First-principles data

Al₃PSb₂ [P3m1]; GW (G0W0@LDA); calculated electronic band gap: 0.51 eV
MgSnO₂ [P4̄m2]; MACE-MPA-0 (machine-learned potential); formation energy per atom: -1.80 eV atom⁻¹